* TiF4 + H2O dissociation channel of the isolated TiF4(OH2) molecule: PBE0-D3(BJ)//ωB97X-D3(BJ) (remark: not checked against measurements) dissociation energy at 0 K 0.43 eV
* In2Ca2SrGe [Cmcm], r2SCAN structure, axes a < b < c: DFT-HSE06 Fermi velocity averaged over the Fermi surface 6.26 ×10⁵ m/s
* amorphous InGaZnO4 (cooled at 270 K/ps), O atom (bonded to 1 In and 2 Ga at 1.87 to 2.20 Å), defect-free, quenched sample 2: r2SCAN with semicore states (remark: such values missed their lab check; a learned potential made the glass) ¹⁷O quadrupole coupling constant (C_Q) 5.51 MHz
* adsorbate-free Mo(110), N atom (in C2H6N; bonded to 2 C, and to 2 Mo of the surface) of the adsorbed product of the step SiMe3(NMe2) → SiMe3* + NMe2*, coverage 0.89 per nm²: r2SCAN ΔSCF on r2SCAN+rVV10 geometries (remark: not checked against measurements; the product may have lower forms) N 1s core-level shift vs. N bound to 2 C and Si in gas-phase DMATMS after adding the work function of the adsorbate-free surface -0.66 eV, initial-state term of the nitrogen 1s core-level shift (CLS) after adding the adsorbate-free surface's work function, taking nitrogen bonded to 2 C and Si in an isolated (CH₃)₃SiN(CH₃)₂ molecule as zero 2.29 eV, final-state component of the N 1s CLS vs N bonded to 2 C and Si in Me3SiNMe2(g), with the adsorbate-free surface work function Φ added -2.95 eV
* gaseous CBr2⁻, doublet, anion of: dibromomethylene: ωB97X-D3(BJ) Hirshfeld charge on C -0.36 e, net charge on each Br atom from Hirshfeld population analysis -0.32 e, Hirshfeld ρs(C) 0.81, Hirshfeld spin density on each bromine atom 0.09
* isolated neutral Ne–V atom pair, lowest electronic state found, classical scattering by the repulsive part of the potential, V striking Ne at rest, by laboratory energy: scalar-relativistic r2SCAN (remark: not checked against measurements) nuclear stopping cross section at 352 eV 368 eV Å², nuclear stopping cross section at 1057 eV 587 eV Å², nuclear stopping cross section at 3524 eV 938 eV Å², nuclear stopping cross section at 10573 eV 1220 eV Å²
* β-Si3N4 [P6_3/m], S_N, charge -2, spin 1/2, on the N site with 3 Si at a mean 1.74 Å, about C1 symmetry, nucleus: Si with 4 N at 1.69 to 1.75 Å, 5.46 Å from the atom with the most spin: DFT-HSE06 (remark: this charge is never the stable one; the isotropic part lacks core polarization) isotropic ²⁹Si hyperfine parameter A_iso -18.1 MHz, anisotropic ²⁹Si hyperfine constant b (A∥ = a + 2b) -1.03 MHz
* H2O2 on unpassivated, bare Ir(111), coverage 0.98 per nm², intact: r2SCAN+rVV10 (remark: this method missed its lab check; at best metastable, as a reacted form is lower in r2SCAN+rVV10) adsorption energy E_ads (negative = exothermic) -0.79 eV
* coherent epitaxial Nb film on Ru(0001): DFT-PBEsol (remark: the same calculation in r2SCAN+rVV10 missed its lab check on wetting; the program warned about an electronic state) Eb per atom at 1 ML vs. free atoms (positive = bound) 7.61 eV
* Si, Cu_i, in its lowest form at each charge: DFT-r2SCAN isotropic elastic dipole in charge state +1 with the Fermi level at the VBM (positive for lattice expansion) 3.3 eV
* O2 adsorbed on α-cristobalite SiO2(101) with 4.9 F per nm², coverage 0.61 per nm², intact: ωB97M-V//r2SCAN+rVV10 (remark: not checked against measurements) adsorption energy E_ads (negative = exothermic) -0.13 eV
* 3C-SiC, O_C-V_Si associate, 3C polytype, charge -1, spin 1/2, about Cs symmetry, nucleus: Si with 4 C at 1.83 to 1.91 Å, 1.83 Å from the atom with the most spin: DFT-HSE06 spin-up minus spin-down electron count in the atom's Voronoi cell 0.006 electrons, s-orbital spin population in the atom's PAW sphere -0.003 electrons, Np↑ − Np↓ in the atom's PAW sphere -0.008 electrons, d-orbital spin population in the atom's PAW sphere 0.010 electrons
* substrate-free ZrO2 film with a thickness of 12 cation layers, cut parallel to the (001) plane of the polar Pca21 crystal, polar axis c, bare, faces named by its polarization as cut: r2SCAN+rVV10 (remark: not checked against measurements) bulk energy of the parent phase with respect to monoclinic P21/c bulk 34.8 meV per cation
* neutral Si–Ge bond hydrolysis in Si(SiH3)2(OH)–GeH3 (SiGe cluster model) in water, 3 further explicit waters, in pure water, direct path with no adduct: ωB97M-V/SMD//B3LYP-D4 (remark: this method missed its lab check; ωB97M-V's barriers for Ge and SiGe are far above those from measured etch rates) ΔG‡(25 °C, largest rise from reactants or any earlier minimum) 74.8 kJ/mol, per-bond log10 TST rate (rate in s⁻¹) in water alone at T = 25 °C -0.3
* clean ruthenium (0001) surface, reaction RuCpEt(CO)2 → C9H9O2Ru* + H* (by C-H scission; RuCpEt(CO)2 = dicarbonyl(cyclopentadienyl)(ethyl)ruthenium) at a full inhibitor layer of (dimethylamino)trimethylsilane (bound by SiMe3(NMe2) → SiC5H14N* + ½ H2; 1.9 per nm²), 1.57 nm² cell, gas at 10 Pa: transition-state theory on rev-vdW-DF2//r2SCAN+rVV10 (remark: not checked against measurements; an unconfirmed saddle; the inhibitors move aside, over an unknown barrier; with estimated vibrations) log10 of the surface reaction rate constant relative to the adsorbed state, k in s⁻¹, T = 250 °C 3.3
* reaction Nb(CH3O)* → Nb* + CH3O* on Si-terminated NbSi2(10-12): rev-vdW-DF2 (remark: this method puts whole depositions too far uphill; the surface itself rearranges) ΔE_rxn (species adsorbed separately) 0.53 eV